First-principles data

When rock-salt Al0.67Sc0.33N co-doped with 8.33 at.% Mg and 8.33 at.% Si (cation basis) (fully relaxed Al24Sc16Si4Mg4N48 supercell, one special quasi-random structure) is calculated with r2SCAN+rVV10, the mean Bader charge of Al is 2.52 e, the mean Bader charge of Sc is 1.89 e, the mean Bader charge of Mg is 1.71 e, the mean Bader charge of Si is 3.06 e and the mean Bader charge of N is -2.29 e.
We ran BEEF-vdW on rescaled rev-vdW-DF2 geometries on bulkward diffusion of F at tetragonal-phase MoSi2(110) (Mo/Si termination) (1.9 F atoms/nm², from the most stable surface site to the most stable site 2.15–4.3 Å below the surface) (remark: not checked against measurements; the saddle leads to a state with a displaced host atom) and found that its overall barrier (without zero-point energy) is 5.75 eV.
When the ligand transfer O* + MoF6 → O-MoF5* + F*, which hands F to a top Ti atom (originally bonded to 5 O) on clean TiO2(110) (rutile) (A = 1.15 nm² per surface cell) is calculated with rev-vdW-DF2//r2SCAN+rVV10 (remark: not checked against measurements; its electronic state is in doubt; sensitive to the slab's thickness), the adsorption energy before reaction (negative if bound) is -0.57 eV.
When the gas-phase dissociative electron attachment e⁻ + S(OH)(OtBu) → S(OtBu) + OH⁻ is calculated with CCSD(T)//ωB97X-D3(BJ) (remark: not checked against measurements), the thermochemical threshold energy at 0 K is 1.30 eV.
We ran dielectric-dependent r2SCAN hybrid on r2SCAN geometries on substitutional V on the Si site at a pure-edge threading dislocation (b = a) in SiC in P63mc (4H, Burgers vector b = 1/3⟨11-20⟩, dislocation line ∥ [0001], (1-100) glide plane, most stable core found, one defect every 10.1 Å along the dislocation) (remark: the same calculation in r2SCAN missed its lab check in Si; may not be converged with the cell's size; a better reconstructed core would probably bind less) and found that its binding energy to the dislocation (positive if they attract, Fermi level at mid-gap, charge -1 at the core and 0 in the bulk) is 2.53 eV.
We ran transition-state theory on RPBE with r2SCAN+rVV10's prefactor on a single S adatom on Re(0001) (remark: the same calculation in r2SCAN+rVV10 missed its lab check on barriers) and found that its rate per path of hopping in the easiest direction (25 °C) is 36000 s⁻¹, its rate per path of hopping in the easiest direction (100 °C) is 1.6e+06 s⁻¹, its rate per path of hopping in the easiest direction (250 °C) is 1.2e+08 s⁻¹ and its rate per path of hopping in the easiest direction (400 °C) is 1.4e+09 s⁻¹.
When Co substituting for Ti at the (113) twin boundary in C54 TiSi2 (1.4 solute atoms per nm², with a the shortest axis and c the longest) is calculated with r2SCAN + Landauer transport (remark: this method missed its lab check on pure metals' clean boundaries; may not be converged), the specific resistance added to the clean boundary's is 0.19 fΩ m², the specific resistance is 1.87 fΩ m², the mean electron reflection probability is 52.8 % and the Landauer conductance per area is 0.2832 ×10¹⁵ S/m².
We ran rev-vdW-DF2 on an ordered monolayer of the carboxylic acid C3H6O2 (R-COOH → RCOO* + ½ H2, R = ethyl) on bare Au(111) (5.49 molecules per nm², 2 per cell) (remark: this kind of calculation missed its lab check; without the herringbone reconstruction) and found that its monolayer thickness (from the uncoated surface's top atom to the molecules', not counting H) is 4.5 Å.
When the reaction Ti(N(CH3)2)2Cl* → Ti(N(CH3)2)Cl* + N(CH3)2* on N/Ti-terminated TiN(100) is calculated with rev-vdW-DF2 (remark: this method missed its lab check), the activation barrier from the adsorbed reactant is 1.56 eV.
When an O atom (bonded to 3 Ga; 3.38 Å from the defect) at interstitial H (charge -1; as H on metal; nearest metals Ga at 1.6 Å, Ga at 1.8 Å, Ga at 2.9 Å, Ga at 3.1 Å and In at 3.2 Å) in amorphous oxide of In and Ga in the atomic ratio 1:2 is calculated with r2SCAN meta-GGA (remark: not checked against measurements; a learned potential made the glass; usually not the lowest form at this charge; includes a lasting rearrangement of the glass; without the cell's charged background, about 0.2 eV higher per unit of positive charge; with the core hole its sign may differ), the initial-state O 1s binding-energy shift (relative to its element's mean in the defect-free film) is -0.10 eV and the initial-state O 1s binding-energy shift (relative to the same atom without the defect) is -0.11 eV.
We ran HSE06 hybrid DFT on Ge on Al's site next to Ge on Al's site in wurtzite AlN in P63mc (charge +1, spin 1/2, about Cs symmetry, nucleus: N with 3 Al at 1.90 to 1.91 Å and 1 Ge at 1.94 Å, 1.94 Å from the atom with the most spin, mean of 2 alike) (remark: this charge is never the stable one) and found that its isotropic ¹⁴N hyperfine coupling a is 36.5 MHz, its axial ¹⁴N hyperfine coupling b (A∥ = a + 2b) is 2.95 MHz, its quadrupole coupling eQVzz/h of ¹⁴N is 1.69 MHz, its field-gradient asymmetry η is 0.07, its net spin on the atom (in its Voronoi cell) is 0.067 electrons and its net s spin on the atom (in its PAW sphere) is 0.012 electrons.
When Ca_{Y} in bixbyite Y2O3 (yttrium site having 6 oxygen neighbours, mean distance 2.28 Å, excess of spin-up over spin-down worth 1 μB at charge 0 and 0 μB at charge -1) is calculated with HSE06 hybrid DFT (remark: the same atoms are lower as another defect; the host also self-traps holes; such energies were too low in their lab check), the vertical photoionization energy (hole release from charge 0) is 1.87 eV.
When interstitially incorporated Rh in amorphous Si4O5N2 (charge state q = 0, lowest-energy site per supercell, averaged over supercells) is calculated with r2SCAN meta-GGA (remark: not checked against measurements; a learned potential made the glass), the solution energy (against bulk Rh) is 1.84 eV and the solution energy (against a free Rh atom) is -3.57 eV.
When gaseous LaCl3(PMe3) (name: trichloro(trimethylphosphine)lanthanum) is calculated with ωB97X-D3(BJ), the zero-point energy is 3.210 eV.
We ran r2SCAN meta-GGA on a Ga atom (bonded to 4 O; 3.08 Å from the defect) at an O vacancy with one H 2.4 Å away (charge -1; as H on metal; the missing O was bonded to 3 Ga; the metals nearest to the vacant site are Ga at 1.5 Å, Ga at 1.7 Å, Ga at 2.1 Å, Ga at 3.1 Å and Zn at 3.4 Å) in amorphous oxide of Ga and Zn in the atomic ratio 5:1 (remark: not checked against measurements; a learned potential made the glass; metals trap two of the electrons; without the cell's charged background, about 0.2 eV higher per unit of positive charge; with the core hole its sign may differ) and found that its initial-state Ga 1s binding-energy shift (relative to its element's mean in the defect-free film) is 0.11 eV and its initial-state Ga 1s binding-energy shift (relative to the same atom without the defect) is 0.08 eV.
We ran r2SCAN with half a core hole on an O atom (neighbours Zn at 1.91 Å (which has 3 O), Ga at 1.91 Å (3 O), Zn at 1.92 Å (4 O), Zn at 2.11 Å (4 O); 2.74 Å from the defect) at an O vacancy (charge 0; the missing O was bonded to 1 In, 1 Ga and 1 Zn; nearest metals In at 1.4 Å, Ga at 1.4 Å, Zn at 2.6 Å, Zn at 3.4 Å and Zn at 3.5 Å) in amorphous InGaZnO4 of low density (5.24 g/cm³) (1 eV broadening, energy scale calibrated to ZnO's measured peak) (remark: such values missed their lab check; a learned potential made the glass) and found that its onset of the O K-edge absorption (where the cross-section reaches 0.25 Mb) is 532.21 eV, its centroid of the O K-edge absorption (over 528 to 548 eV) is 539.05 eV, its peak energy of the O K-edge absorption (1st of 4 peaks) is 534.9 eV, its peak energy of the O K-edge absorption (2nd of 4 peaks) is 537.3 eV, its peak energy of the O K-edge absorption (3rd of 4 peaks) is 541.8 eV and its peak energy of the O K-edge absorption (4th of 4 peaks) is 544.9 eV.
When CF3CO adsorbed on Ir(111) precovered with 2.9 I per nm² (1.03 nm² cell) is calculated with rev-vdW-DF2 (remark: this method missed its lab check on clean surfaces), the formation energy (against H2O(g), CH4(g), HF(g) and H2(g)) is 3.56 eV and the change in adsorption energy from the clean surface (positive if weaker) is -0.07 eV.
When the reaction Ni(tmeda)Cl2(g) + 11 AlH(CH3)2(g) → NiAl3(s) + 6 Al(CH3)3(g) + 2 Al(CH3)2Cl(g) + tmeda(g) + 11/2 H2(g) (tmeda: tetramethylethylenediamine) is calculated with rev-vdW-DF2 (remark: this method missed its lab check, putting depositions too far uphill), the electronic reaction energy is -8.37 eV, the reaction free energy with each gas at 1 bar (200 °C) is -8.89 eV, the reaction free energy with each gas at 1 bar (300 °C) is -9.03 eV and the reaction free energy with each gas at 1 bar (400 °C) is -9.16 eV.
When the reaction Ru(Me-amd)2(CO)2* → Ru(Me-amd)2(CO)* + CO* on Ru(0001) precovered with 5.0 H per nm² (1.59 nm² cell, Me-amd: N,N'-dimethylacetamidinate) is calculated with r2SCAN+rVV10//rev-vdW-DF2 (remark: the same calculation in rev-vdW-DF2 missed its lab check on clean surfaces' barriers; the search may have missed a lower arrangement of the layer), the activation barrier from the adsorbed reactant is 0.28 eV and the energy of the transition state relative to the gas-phase reactant is -5.04 eV.
When regular Si-O bonding site near the all-amorphous interface of Al2O3 on SiO2 (0.4 Å into the amorphous Al2O3 from interface 1, total charge 0, reaction: Si-O + H2O → Si-OH + H-O) is calculated with r2SCAN+rVV10 + transition-state theory with a kT/h prefactor (remark: one path at one site in one model; not checked against measurements), the log10 of the zero-point-corrected forward rate per second (at 125 °C) is -20.2, the log10 of the zero-point-corrected forward rate per second (at 400 °C) is -6.5, the log10 of the zero-point-corrected reverse rate per second (at 125 °C) is -10.4 and the log10 of the zero-point-corrected reverse rate per second (at 400 °C) is -0.6.
We ran PBEsol on HSE06 geometries on a Zn substitutional on B in c-BN (charge +1, spin 1, about C3v symmetry, nucleus: Zn with 4 N at 1.79 to 1.83 Å, part of the defect, 1.83 Å from the atom with the most spin) and found that its quadrupole coupling eQVzz/h of ⁶⁷Zn is -35.1 MHz and its net spin on the atom (in its Voronoi cell) is 0.129 electrons.
We ran RPBE on r2SCAN geometries on a struck N lattice atom in Si2N2O (single 29.7 eV recoil event, 200-atom sinoite supercell with a > b > c at 0 K, struck atom 3-fold coordinated by Si, momentum along [0.71 -0.33 1], at 32° to the direction of a bonded atom, initial line of flight passing 0.9 Å from the Si atom 1.4 Å ahead) (remark: not checked against measurements) and found that its energy stored in the relaxed damage is 9.10 eV.
When a freestanding 1.24-nm-thick (100)-oriented thin film of CoSi2 in Fm-3m (9 atomic planes, Si termination on each side, ordered H adsorption on the top surface at 7.1 atoms nm⁻², [011] transport at 300 K, from projections onto atom-centered spheres) is calculated with r2SCAN meta-GGA, the share of the ballistic conductance (on the adsorbed H) is 0.3 %.
When the Te_{As}–As_{Ga} complex in zinc-blende GaAs in F-43m (charge 0, spin 1/2, about C3v symmetry, nucleus: As with 4 Ga at 2.45 to 2.46 Å, 6.15 Å from the atom with the most spin, mean of 6 alike) is calculated with HSE06 hybrid DFT (remark: rough, as it's sensitive to the k-mesh), the quadrupole coupling eQVzz/h of ⁷⁵As is 5.45 MHz and the field-gradient asymmetry η is 0.42.
When Os_{Cd} in zinc-blende CdTe (charge +2, atom: Cd with 4 Te at 2.81 to 2.98 Å, 4.6 Å from the defect) is calculated with PBEsol ΔSCF on r2SCAN geometries (remark: such values missed their lab check, which had only other elements), the core-level Cd 3d binding-energy shift (relative to the perfect crystal) is 0.43 eV.
When the V_{O}–Cu_{Zn} complex in B4 ZnO (charge 0, spin 1/2, about Cs symmetry, nucleus: O with 1 Cu at 1.91 Å and 3 Zn at 2.00 Å, 1.91 Å from the atom with the most spin) is calculated with PBEsol on HSE06 geometries (remark: this charge is never the stable one; not a gapped ground state in this method), the isotropic ¹⁷O hyperfine coupling a is -19.8 MHz, the axial ¹⁷O hyperfine coupling b (A∥ = a + 2b) is -13.3 MHz, the quadrupole coupling eQVzz/h of ¹⁷O is -1.54 MHz and the net spin on the atom (in its Voronoi cell) is 0.095 electrons.
We ran r2SCAN meta-GGA on titanium diffusion by exchange with a vacancy in Ni3Si in Pm-3m (occupying the Ni lattice site, associated with a missing Ni atom) (remark: not checked against measurements; an upper bound; activation energies built on it missed their lab check) and found that its migration barrier (in all three dimensions) is 1.17 eV and its top of the highest hop in which the guest moves (above the lowest guest-vacancy pair) is 0.40 eV.
We ran r2SCAN meta-GGA on an O atom (bonded to 1 In and 2 Ga; 3.20 Å from the defect) at interstitial H (charge -1; as H on metal; nearest metals Ga at 1.6 Å, Ga at 2.3 Å, Ga at 2.4 Å, Ga at 2.8 Å and Ga at 3.0 Å) in amorphous oxide of In and Ga in the atomic ratio 1:5 (remark: not checked against measurements; a learned potential made the glass; usually not the lowest form at this charge; without the cell's charged background, about 0.2 eV higher per unit of positive charge; with the core hole its sign may differ) and found that its initial-state O 1s binding-energy shift (relative to its element's mean in the defect-free film) is -0.36 eV and its initial-state O 1s binding-energy shift (relative to the same atom without the defect) is -0.04 eV.
When aniline adsorbed on hydroxylated α-Al2O3(0001), with 5.1 terminal OH and 5.1 bridging OH per nm² (coverage 0.73 per nm², reacted: C6H8N (with H from the surface, unbound)) is calculated with r2SCAN+rVV10 (remark: not checked against measurements; other products may be lower), the reactive adsorption energy from the gas (negative if exothermic) is -1.75 eV.
We ran DFT (PBEsol) on randomly distributed Cl_Mo substitutional defects in Mo3Si in Pm-3n (c = 6.2/100 per lattice site, or 8% relative to Mo sites only) (remark: many defects may have changed form on relaxing) and found that its density is 8.64 g/cm³ and its volume change from the perfect crystal with as many sites (uncertain by 0.5 points or more) is 1.4 %.
We ran harmonic transition-state theory on RPBE//rev-vdW-DF2 on the reaction H2O* → OH* + H* on Rh(100) and found that its log10 of the forward rate constant in s⁻¹ (200 °C) is 4.6, its log10 of the forward rate constant in s⁻¹ (300 °C) is 5.8, its log10 of the forward rate constant in s⁻¹ (400 °C) is 6.7, its log10 of the backward rate constant in s⁻¹ (300 °C, per site at unit coverages) is 5.1 and its log10 of the reaction probability per collision from the gas (300 °C) is -8.2.
We ran DFT (PBEsol) on the band of the Si-O stretch of OH bonded to Hf and Si (mixed with the torsion of OH bonded to Si; 2 modes per cell) at the reacting site before the step Hf-O-H* + TiCl4 → Hf-O-TiCl3* + HCl (earlier: HfCl4 binds at O-H and loses Cl as HCl, then H2O replaces the grafted group's Cl with OH, releasing HCl (three times)) on α-cristobalite SiO2(101) surface with 4.9 single silanol groups per nm² (A_cell = 1.6 nm²) (remark: not checked against measurements; rough, from few k-points) and found that its infrared intensity (per cell, summed over both in-plane directions) is 300 km/mol.